First-principles data

Pd7Ge (Fm-3m)
functional: r2SCAN
net magnetic moment: 0.00 μB/atom

Ba2Ag3InSn4 (P-4m2)
functional: r2SCAN
net magnetic moment: 0.00 μB/atom

Ti3AuN (Cmcm)
functional: r2SCAN
net magnetic moment: 0.00 μB/atom

MgCd2O3 (Cmc21)
functional: HSEsol
net magnetic moment: 0.00 μB/atom

ZrOTe (P4/nmm)
functional: r2SCAN
net magnetic moment: 0.00 μB/atom

BaTbSb (I4/mmm)
functional: r2SCAN
remark: 4f moments left out
net magnetic moment: 0.29 μB/atom

Sc5Te8 (C2/m)
functional: r2SCAN+rVV10
net magnetic moment: 0.00 μB/atom

ordered Cd0.25Zn0.75Te (P-43m)
functional: r2SCAN
net magnetic moment: 0.00 μB/atom

Hf4CN3 (R-3m)
functional: r2SCAN
net magnetic moment: 0.00 μB/atom

Bi2In2Se5 (R3m)
functional: r2SCAN+rVV10
net magnetic moment: 0.00 μB/atom

Ag2CdSiSeS3 (Cm)
functional: r2SCAN
net magnetic moment: 0.00 μB/atom

SrHf(BO3)2 (R-3)
functional: PBE0
net magnetic moment: 0.00 μB/atom

DyGa (Cmcm)
functional: r2SCAN
remark: 4f moments left out
net magnetic moment: 0.12 μB/atom

SnC2O4 (C2/c)
functional: r2SCAN+rVV10
net magnetic moment: 0.00 μB/atom

SrGe3 (I4/mmm)
functional: r2SCAN
net magnetic moment: 0.00 μB/atom

Sc4As3Se (Cmmm)
functional: r2SCAN
net magnetic moment: 0.00 μB/atom

Ba4SbCl5 (Immm)
functional: HSEsol
net magnetic moment: 0.00 μB/atom

Rb3ErO3 (C2/m)
functional: r2SCAN+rVV10
remark: 4f moments left out
net magnetic moment: 0.00 μB/atom

SrNi2Si2N (I4/mmm)
functional: r2SCAN
net magnetic moment: 0.00 μB/atom

SrPd2Si2 (I4/mmm)
functional: r2SCAN
net magnetic moment: 0.00 μB/atom

Ag2PbGeS4 (Ama2)
functional: r2SCAN
net magnetic moment: 0.00 μB/atom

ScSeBr (Pmmn)
functional: r2SCAN+rVV10
net magnetic moment: 0.00 μB/atom

half-Heusler TiFeSb
functional: r2SCAN+rVV10
net magnetic moment: 0.33 μB/atom

Bi2Si2O7 (C2/m)
functional: HSE06
net magnetic moment: 0.00 μB/atom